DFT results

When an O vacancy in amorphous InGaZnO4 (168-atom sample no. 5) is calculated with DFT-HSE06 (remark: a learned potential made the glass; not checked against measurements; corrected for the glass's own relaxation), the E_m (long-range, from the deepest site), q = +2 is 1.22 eV.
We ran rev-vdW-DF2 on the band of the O-H stretch of weakly hydrogen-bonded OH bonded to Si (2 modes per cell) at the reacting site after the step O-H* + Si(nPr)Cl3 → O-Si(nPr)Cl2* + HCl on hydroxylated α-cristobalite SiO2(101) (single silanols, 4.9 OH/nm²) (1.6 nm² surface cell) (remark: not checked against measurements; the product may have lower forms) and found that its IR intensity per cell from the dynamic dipole normal to the surface is 150 km/mol.
We ran r2SCAN+rVV10 on a free-standing (011) film of 5 cation layers cut from polar orthorhombic (Pmn21) HfO2 (indexed on a 3.4 × 5.1 × 3.8 Å cell, with 4 H2O taken up on each face per 43 Å² cell, faces named by its polarization as cut) (remark: not checked against measurements; the film left that phase as it relaxed, and what it became depends on the search) and found that its mean M–(μ_3-O) bond distance on the face with negative bound charge is 2.11 Å, its average Bader charge of O bonded to 3 cations at the negative polar face is -1.32 e, its mean M–(μ_4-O) bond distance on the face with negative bound charge is 2.18 Å, its average Bader charge of O bonded to 4 cations at the negative polar face is -1.35 e, its average M–OH bond length for OH attached to 1 metal center at the P− surface is 2.14 Å and its average QTAIM charge of OH with 1 cation neighbor at the surface with negative polarization charge is -0.69 e.
We ran harmonic transition-state theory on RPBE//rev-vdW-DF2 on dissociation of adsorbed CH2NH into CHNH* and H* on Al-terminated Al3Ti(110) and found that its decadic logarithm of the forward rate coefficient in s⁻¹ at 200 °C is 6.6, its decadic logarithm of the forward rate coefficient in s⁻¹ at 300 °C is 7.7, its decadic logarithm of the forward rate coefficient in s⁻¹ at 400 °C is 8.5, its log10 of the reverse rate constant in s⁻¹ at 300 °C, per site at unit coverages is 10.5 and its log10 of the reactive sticking coefficient at 300 °C is -3.5.
When an N atom (bonded to 3 C; one of 2 alike) of intact adsorbed 1,3-dimethylimidazol-2-ylidene on amorphous Al2O3 with 7.2 OH per nm² (coverage 0.90 per nm²) is calculated with r2SCAN on r2SCAN+rVV10 geometries (remark: one small patch, and a learned potential made the glass; the surface is metastable, as it has a lower form), the ground-state QTAIM charge of N is -1.32 e, the Bader atomic charge q(N) in the core-hole final state, hole charge counted is -1.20 e and the change in adsorbate Bader electron population from the ground state to the core-hole state (overestimates electron transfer) is 0.11.
When the elementary step SiI* + * → I* + Si* on Mo(110) with 16.9 Si/nm² pre-adsorbed (supercell area of 1.12 nm²) is calculated with optB88-vdW//rev-vdW-DF2 (remark: the same calculation in rev-vdW-DF2 missed its lab check on clean surfaces' barriers; the surface itself rearranges; the barrier may be too high, as the path starts above the reactants' lowest state; the saddle has no imaginary mode on a rigid slab), the reaction barrier measured from the adsorbed reactant is 0.46 eV.
We ran r2SCAN ΔSCF on r2SCAN+rVV10 geometries on a C atom (in C9H24HfN3; bonded to 3 H and N; one of 3 alike) of the adsorbed product of the step Si-H* + Hf(NEtMe)4 → Si-Hf(NEtMe)3* + HNEtMe on H-covered Si(100)-p(2×1) with all dimers doubly occupied (one H per dimer Si) (at a coverage of 0.85/nm²) (remark: its lab check passed, but had no case like this; the product may have lower forms) and found that its C 1s XPS peak position on a binding-energy scale zeroed at the adsorbate-free surface's vacuum level and calibrated with one measured line is 290.36 eV.
We ran DFT-r2SCAN on Co at the symmetric [1-100] tilt grain boundary with (11-24) boundary plane in hcp Ru (one impurity atom per 0.65 nm²) (remark: this method missed its lab check) and found that its E_seg at the most favorable segregation site, relative to a substitutional site in bulk Ru (negative if bound) is -0.41 eV.
When dissociative electron attachment to gas-phase SiBr2I2 yielding SiBrI2⁻ + Br is calculated with r2SCAN-D4//ωB97X-D3(BJ) (remark: not checked against measurements), the thermochemical threshold at 0 K is 0.52 eV.
We ran r2SCAN ΔSCF on r2SCAN+rVV10 geometries on a P atom (bonded to 2 Ni and 2 Al of the surface) of reacted PCl3 (split into P (on Al and Ni) and 3 × Cl (on Al and Ni)) on clean NiAl(110) slab (at a coverage of 1.08/nm²) (remark: not checked against measurements; other products may be lower) and found that its ΔE_B(P 2p3/2) relative to P bound to 3 Cl in PCl3(g), with the adsorbate-free work function φ added to the Fermi-referenced E_B is -7.18 eV, its initial-state P 2p3/2 binding energy shift (vs. P bound to 3 Cl in gaseous PCl3, work function of the adsorbate-free surface added) is -3.26 eV and its relaxation contribution to the P 2p3/2 chemical shift relative to P bonded to 3 Cl in the free PCl3 molecule, after addition of the adsorbate-free substrate's work function is -3.92 eV.